DFT results

| Formula | Symmetry | Case | Theory | Result |
|---|---|---|---|---|
| MgPb₂I₆ | #12 | under uniaxial strain of +3% in the [010] direction, other dimensions fixed | HSE06+D3(BJ) | lowest ω_opt(Γ) (< 0 if imaginary) 12.01 cm^-1 |
| Co₂N | #58 | - | PET-OMAD-S (machine-learned potential) | lowest ω_opt(Γ) (< 0 if imaginary) 121.5 cm^-1 |
| BiSeBr | #186 | - | vdW-DF3-opt1 | lowest ω_opt(Γ) (< 0 if imaginary) 19.74 cm^-1 |
| Fr2NaBiH2F4 | I4/mmm | - | DFT (r2SCAN) | lowest ω_opt(Γ) (< 0 if imaginary) 51.69 cm^-1; average electronic part of the relative permittivity 3.038; polarization-averaged long-wavelength refractive index 1.743; birefringence (n_e − n_o) 0.181 |